Computed values

At the B2GP-PLYP-D3(BJ)//ωB97X-D3(BJ) level, the gas-phase dissociative electron attachment e⁻ + Mo(OEt) → Mo⁻ + OEt (remark: not checked against measurements; a structure keeps a stray imaginary mode) shows a thermodynamic threshold energy at 0 K of 2.58 eV.
According to PBE0-D3(BJ)//ωB97X-D3(BJ), the gas-phase dissociative electron attachment e⁻ + CuF(vtms) → CuF⁻ + SiMe3(vinyl) (vtms: vinyltrimethylsilane) (remark: not checked against measurements) has a thermodynamic threshold energy at 0 K of 0.73 eV.
According to PBE0-D3(BJ)//ωB97X-D3(BJ), the gas-phase dissociative ionization e⁻ + GeH2(OMe)2 → GeH(OMe)2⁺ + H + 2 e⁻ (remark: not checked against measurements) has a thermodynamic threshold energy at 0 K of 10.44 eV.
According to PBE0-D3(BJ)//ωB97X-D3(BJ), the W(OH)⁻ + Cl dissociation channel of electron attachment to an isolated WCl(OH) molecule (remark: not checked against measurements; a ground state's spin is unsure) has a thermodynamic threshold energy at 0 K of 3.90 eV.
According to B2GP-PLYP-D3(BJ)//ωB97X-D3(BJ), the polar dissociation of an isolated MoO₂(NH₂) molecule to MoO₂⁺ and NH₂⁻ by electron impact (remark: not checked against measurements; spin-contaminated) has a thermodynamic threshold energy at 0 K of 12.19 eV.
According to ωB97M-V//ωB97X-D3(BJ), the gas-phase dissociative ionization e⁻ + SbH(NHMe)2 → SbH(NHMe)⁺ + NHMe + 2 e⁻ (remark: not checked against measurements) has a thermodynamic threshold energy at 0 K of 9.40 eV.
At the r2SCAN-D4//ωB97X-D3(BJ) level, the electron-induced heterolytic cleavage CoF(CO) → Co(CO)⁺ + F⁻ in the gas phase (remark: not checked against measurements) shows a thermodynamic threshold energy at 0 K of 9.56 eV.
According to CCSD(T)//ωB97X-D3(BJ), the electron-induced heterolytic cleavage SOF₂ → SOF⁺ + F⁻ in the gas phase (remark: not checked against measurements) has a thermodynamic threshold energy at 0 K of 10.36 eV.
According to r2SCAN-D4//ωB97X-D3(BJ), the gas-phase ion-pair formation e⁻ + Mo(EtCp)(CO)(NO) → Mo(EtCp)(NO)⁻ + CO⁺ + e⁻ (remark: not checked against measurements; the double hybrid and the other functionals disagree) has a thermodynamic threshold energy at 0 K of 14.88 eV.
According to r2SCAN-D4//ωB97X-D3(BJ), non-resonant production of the fragment ion pair Ir⁻ + NO⁺ by electron impact on gaseous Ir(NO) (remark: not checked against measurements; includes a large, rough spin-orbit shift) has a thermodynamic threshold energy at 0 K of 11.18 eV.
According to r2SCAN-D4//ωB97X-D3(BJ), the gas-phase dissociative ionization e⁻ + AlMeBr2 → AlBr2 + CH3⁺ + 2 e⁻ (remark: not checked against measurements) has a thermodynamic threshold energy at 0 K of 13.37 eV.
At the r2SCAN-D4//ωB97X-D3(BJ) level, the gas-phase dissociative electron attachment e⁻ + Sn(CH2tBu)Cl3 → Sn(CH2tBu)Cl2⁻ + Cl (remark: not checked against measurements) shows a thermodynamic threshold energy at 0 K of 0.72 eV.
According to ωB97M-V//ωB97X-D3(BJ), the gas-phase dissociative ionization e⁻ + Fe(CO)4(PH3) → Fe(CO)4⁺ + PH3 + 2 e⁻ (remark: not checked against measurements; far from the other functionals; the double hybrid and the other functionals disagree; a ground state's spin is unsure) has a thermodynamic threshold energy at 0 K of 8.09 eV.
At the r2SCAN-D4//ωB97X-D3(BJ) level, the gas-phase ion-pair formation e⁻ + Ge(NMe2)4 → Ge(NMe2)3⁺ + NMe2⁻ + e⁻ (remark: not checked against measurements) shows a thermodynamic threshold energy at 0 K of 8.03 eV.
At the ωB97M-V//ωB97X-D3(BJ) level, the gas-phase dissociative electron attachment e⁻ + AlCl(NEtMe) → Al(NEtMe) + Cl⁻ (remark: not checked against measurements) shows a thermodynamic threshold energy at 0 K of -0.40 eV.
At the PBE0-D3(BJ)//ωB97X-D3(BJ) level, the gas-phase ion-pair formation e⁻ + Ta(NtBu)F3 → TaF3⁻ + NtBu⁺ (rearranged) + e⁻ (remark: not checked against measurements) shows a thermodynamic threshold energy at 0 K of 11.05 eV.
At the B2GP-PLYP-D3(BJ)//ωB97X-D3(BJ) level, the Ge⁺ + OH + 2e⁻ product channel in the electron ionization of gas-phase Ge(OH) (remark: not checked against measurements) shows a thermodynamic threshold energy at 0 K of 11.95 eV.
According to r2SCAN-D4//ωB97X-D3(BJ), the gas-phase ion-pair formation e⁻ + EtCHO → CH3CHCHO⁺ + H⁻ + e⁻ (parent molecule: propanal) (remark: not checked against measurements) has a thermodynamic threshold energy at 0 K of 11.70 eV.
According to CCSD(T)//ωB97X-D3(BJ), dissociative ionization of gaseous GaBrI into GaBr + I⁺ + 2 e⁻ by electron impact (remark: not checked against measurements) has a thermodynamic threshold energy at 0 K of 11.11 eV.
According to B2GP-PLYP-D3(BJ)//ωB97X-D3(BJ), F-atom loss on electron ionization of gaseous WF₅ (products: WF₄⁺ + F + 2 e⁻) (remark: not checked against measurements) has a thermodynamic threshold energy at 0 K of 13.60 eV.
According to r2SCAN-D4//ωB97X-D3(BJ), the gas-phase dissociative electron attachment e⁻ + WF5(OtBu) → WF4(OtBu)⁻ + F (remark: not checked against measurements) has a thermodynamic threshold energy at 0 K of 4.03 eV.
At the r2SCAN-D4//ωB97X-D3(BJ) level, Cl-atom loss on electron ionization of gaseous GeCl₄ (products: GeCl₃⁺ + Cl + 2 e⁻) (remark: not checked against measurements) shows a thermodynamic threshold energy at 0 K of 12.28 eV.
At the ωB97M-V//ωB97X-D3(BJ) level, the gas-phase dissociative electron attachment e⁻ + InH(NMe2)2 → In(NMe2)2⁻ + H (remark: not checked against measurements) shows a thermodynamic threshold energy at 0 K of 0.97 eV.
At the PBE0-D3(BJ)//ωB97X-D3(BJ) level, the gas-phase dissociative ionization e⁻ + MePO3H2 → CH3P(O)OH⁺ + OH + 2 e⁻ (parent molecule: methylphosphonic acid) (remark: not checked against measurements) shows a thermodynamic threshold energy at 0 K of 12.53 eV.
At the PBE0-D3(BJ)//ωB97X-D3(BJ) level, the gas-phase ion-pair formation e⁻ + GaH2Ph → GaH2⁺ + Ph⁻ + e⁻ (remark: not checked against measurements) shows a thermodynamic threshold energy at 0 K of 9.72 eV.
At the PBE0-D3(BJ)//ωB97X-D3(BJ) level, the gas-phase ion-pair formation e⁻ + HfH(NMe2) → HfH⁺ + NMe2⁻ + e⁻ (remark: not checked against measurements; the spin-orbit correction may lower a closed shell slightly too much) shows a thermodynamic threshold energy at 0 K of 10.42 eV.
According to ωB97M-V//ωB97X-D3(BJ), the gas-phase dissociative electron attachment e⁻ + MoCl(NMe2) → MoCl + NMe2⁻ (remark: not checked against measurements) has a thermodynamic threshold energy at 0 K of 2.46 eV.
At the B2GP-PLYP-D3(BJ)//ωB97X-D3(BJ) level, the InHI⁻ + H dissociation channel of electron attachment to an isolated InH₂I molecule (remark: not checked against measurements) shows a thermodynamic threshold energy at 0 K of 0.47 eV.
According to ωB97M-V//ωB97X-D3(BJ), Cl-atom loss on electron ionization of gaseous AsCl₃ (products: AsCl₂⁺ + Cl + 2 e⁻) (remark: not checked against measurements) has a thermodynamic threshold energy at 0 K of 11.75 eV.
At the r2SCAN-D4//ωB97X-D3(BJ) level, the gas-phase dissociative ionization e⁻ + Bi(vinyl)3 → Bi(vinyl)2⁺ + C2H3 + 2 e⁻ (remark: not checked against measurements) shows a thermodynamic threshold energy at 0 K of 9.18 eV.
At the B2GP-PLYP-D3(BJ)//ωB97X-D3(BJ) level, the gas-phase dissociative electron attachment e⁻ + Zr(NH2)3(NMe2) → Zr(NH2)2(NMe2)⁻ + NH2 (remark: not checked against measurements) shows a thermodynamic threshold energy at 0 K of 4.04 eV.
According to ωB97M-V//ωB97X-D3(BJ), the electron-induced heterolytic cleavage SiCl(NH₂)₂ → Si(NH₂)₂⁺ + Cl⁻ in the gas phase (remark: not checked against measurements) has a thermodynamic threshold energy at 0 K of 7.33 eV.